We ran r²SCAN on cubic HfMgNiZn (space group F-43m) and found that its d_NN(Hf–Ni) is 2.73 Å, its d_NN(Mg–Ni) is 2.73 Å and its d_NN(Mg–Zn) is 2.73 Å.
When Mg8AgZn2 (space group Immm) is calculated with r²SCAN, the d_NN(Mg–Zn) is 2.81 Å, the d_NN(Mg–Ag) is 2.88 Å and the distance between nearest magnesium atoms is 2.97 Å.
When monoclinic Au6Ga2In (space group C2/c) is calculated with r²SCAN, the d_NN(Au–Ga) is 2.58 Å and the d_NN(Au–In) is 2.79 Å.
We ran r2SCAN+rVV10 on rhombohedral As2BeK4 (space group R-3m) and found that its d_NN(Be–As) is 2.07 Å and its d_NN(K–As) is 3.30 Å.
When orthorhombic K2PdS4V (space group Fddd) is calculated with r2SCAN+rVV10, the d_NN(V–S) is 2.18 Å, the d_NN(Pd–S) is 2.36 Å and the d_NN(K–S) is 3.26 Å.
We ran r²SCAN on cubic FeRhRuSn (space group F-43m) and found that its d_NN(Fe–Rh) is 2.69 Å, its d_NN(Fe–Ru) is 2.69 Å and its d_NN(Ru–Sn) is 2.69 Å.
When orthorhombic Ga4IrRuSc2 (space group Amm2) is calculated with r²SCAN, the d_NN(Ru–Ga) is 2.53 Å, the d_NN(Ir–Ga) is 2.54 Å, the d_NN(Sc–Ru) is 2.72 Å and the d_NN(Sc–Ir) is 2.77 Å.
We ran r²SCAN on tetragonal BeH4O4Sr (space group I4_1/acd) and found that its d_NN(O–H) is 0.96 Å, its d_NN(Be–O) is 1.63 Å and its d_NN(Sr–O) is 2.55 Å.
When Li3MnCl6 (space group P21/c) is calculated with r2SCAN+U, the d_NN(Mn–Cl) is 2.29 Å and the d_NN(Li–Cl) is 2.40 Å.
When Y3Co8Al (space group R3m) is calculated with r²SCAN, the distance between nearest cobalt atoms is 2.41 Å, the d_NN(Y–Co) is 2.80 Å and the d_NN(Co–Al) is 2.82 Å.
We ran r2SCAN+rVV10 on trigonal B2Cl8CsNa (space group P-3) and found that its d_NN(B–Cl) is 1.86 Å, its d_NN(Na–Cl) is 2.82 Å and its d_NN(Cs–Cl) is 3.54 Å.
We ran r²SCAN on rhombohedral Ca2EuO8V2 (space group R-3m) and found that its d_NN(V–O) is 1.71 Å, its d_NN(Ca–O) is 2.27 Å and its d_NN(Eu–O) is 2.52 Å.
When tetragonal Hf3Ni12Ta (space group P4/mmm) is calculated with r²SCAN, the distance between nearest nickel atoms is 2.56 Å, the d_NN(Ta–Ni) is 2.56 Å and the d_NN(Hf–Ni) is 2.61 Å.
We ran r2SCAN+rVV10 on cubic AgLiPo (space group F-43m) and found that its d_NN(Ag–Po) is 2.92 Å and its d_NN(Li–Po) is 2.92 Å.
We ran r2SCAN+rVV10 on rhombohedral Cl6Ge2LiNa (space group R3) and found that its d_NN(Ge–Cl) is 2.38 Å, its d_NN(Li–Cl) is 2.50 Å and its d_NN(Na–Cl) is 2.67 Å.
When rhombohedral Br6ErRbTl2 (space group R3) is calculated with r2SCAN+rVV10, the d_NN(Er–Br) is 2.75 Å, the d_NN(Tl–Br) is 3.25 Å and the d_NN(Rb–Br) is 3.27 Å.
We ran r²SCAN on orthorhombic Rh2SiTa (space group Cmcm) and found that its d_NN(Rh–Si) is 2.39 Å and its d_NN(Ta–Si) is 2.67 Å.
When rhombohedral Ag2Cl8Mn3 (space group R-3m) is calculated with r2SCAN+U, the d_NN(Mn–Cl) is 2.55 Å and the d_NN(Ag–Cl) is 2.75 Å.
When monoclinic NiPt6Zr (space group C2/m) is calculated with r²SCAN, the d_NN(Ni–Pt) is 2.71 Å, the distance between nearest platinum atoms is 2.74 Å and the d_NN(Zr–Pt) is 2.79 Å.
We ran r²SCAN on rhombohedral Au4CaGaMg2 (space group R-3m) and found that its d_NN(Au–Ga) is 2.65 Å, its d_NN(Mg–Au) is 2.75 Å and its d_NN(Ca–Au) is 3.11 Å.
When orthorhombic CrMnP2 (space group Pmn2_1) is calculated with r²SCAN, the d_NN(Mn–P) is 2.36 Å and the d_NN(Cr–P) is 2.39 Å.
We ran r²SCAN on tetragonal Ba2O6SrW (space group I4/m) and found that its d_NN(W–O) is 1.93 Å, its d_NN(Sr–O) is 2.42 Å and its d_NN(Ba–O) is 2.76 Å.
We ran r2SCAN+rVV10 on tetragonal RbS4Sm (space group P4/nbm) and found that its distance between nearest sulfur atoms is 2.10 Å, its d_NN(Sm–S) is 2.90 Å and its d_NN(Rb–S) is 3.41 Å.
We ran r2SCAN+rVV10 on triclinic C13H14FNO2S2Si (space group P-1) and found that its d_NN(H–C) is 1.08 Å, its distance between nearest carbon atoms is 1.21 Å, its d_NN(N–C) is 1.30 Å, its d_NN(C–F) is 1.38 Å, its d_NN(O–S) is 1.44 Å and its d_NN(C–S) is 1.73 Å.